| compound | space group | system | theory | result |
|---|---|---|---|---|
| WC-type CrC | P-6m2, #187 | biaxially strained by -3% in the (0001) plane | PW91 | density of electronic states g(E) within roughly 0.2 eV on either side of the Fermi level 0.288 states/eV per atom; avg. Fermi velocity vF 3.974 10⁵ m/s; strain energy Es 34.78 meV per atom; average in-plane stress (tensile positive) -22.52 GPa |
| Lu2Sc2Si3 | P-6m2, #187 | under 2 GPa pressure | PBEsol | density of electronic states g(E) within roughly 0.2 eV on either side of the Fermi level 0.714 states/eV per atom |